compound  symmetry  method  remark  result
intermetallic PtCu5  C2/m  BEEF-vdW  doubtful: it includes the strain energy of another functional's geometry  enthalpy of formation 0.0 eV/atom
Au1 K1 S1 Se1  I4/m  DFT-HSE06  -  cell volume per atom 27 Å^3/atom